Computed values

Formula & Space group & Method & Result \\
\hline
monoclinic Br3 Pa1 S1 & C2/m & r2SCAN+rVV10 & mean Bader charge (Pa) 2.38 e; mean Bader charge (S) -0.83 e; mean Bader charge (Br) -0.52 e \\
rhombohedral Au1 Mo1 Pd2 & R3m & r²SCAN & mean Bader charge (Mo) 0.62 e; mean Bader charge (Pd) -0.25 e; mean Bader charge (Au) -0.12 e \\
orthorhombic Ca3 Mg5 & Cmmm & r²SCAN & mean Bader charge (Ca) 1.19 e; mean Bader charge (Mg) -0.71 e \\
monoclinic RbCmW₂O₈ & C2/c & r²SCAN & mean Bader charge (Rb) 0.88 e; mean Bader charge (Cm) 2.24 e; mean Bader charge (W) 3.07 e; mean Bader charge (O) -1.16 e \\
pilsenite (Bi₄Te₃) & - & r2SCAN+rVV10 & mean Bader charge (Bi) 0.40 e; mean Bader charge (Te) -0.53 e \\
tetragonal Cu5 Sb1 Si1 & P4/mmm & r²SCAN & mean Bader charge (Cu) 0.02 e; mean Bader charge (Si) 0.08 e; mean Bader charge (Sb) -0.16 e \\
orthorhombic Ga3 Ir3 Ni1 & Cmmm & r²SCAN & mean Bader charge (Ni) 0.20 e; mean Bader charge (Ir) -0.80 e; mean Bader charge (Ga) 0.74 e \\
tetragonal O6 Pb2 Ti1 V1 & I4mm & r2SCAN+U & mean Bader charge (Pb) 1.42 e; mean Bader charge (Ti) 2.30 e; mean Bader charge (V) 2.15 e; mean Bader charge (O) -1.22 e \\
Sc2Pt2Ag & P4/mbm & r²SCAN & mean Bader charge (Sc) 1.68 e; mean Bader charge (Pt) -1.54 e; mean Bader charge (Ag) -0.29 e \\
tetragonal F6 Fr3 Mn1 & I4/mmm & r2SCAN+U & mean Bader charge (Fr) 0.93 e; mean Bader charge (Mn) 2.04 e; mean Bader charge (F) -0.81 e \\
orthorhombic Ba3 Ga1 Sb3 & Pnma & r2SCAN+rVV10 & mean Bader charge (Ba) 1.29 e; mean Bader charge (Ga) 0.19 e; mean Bader charge (Sb) -1.35 e \\
tetragonal Ca1 Si4 Y1 & I4̄m2 & r²SCAN & mean Bader charge (Ca) 1.36 e; mean Bader charge (Y) 1.64 e; mean Bader charge (Si) -0.75 e \\